Simulation summary

bismuth oxyfluoride [#166] by r²SCAN -> lowest optical phonon at the zone centre (negative if imaginary) 52.63 cm⁻¹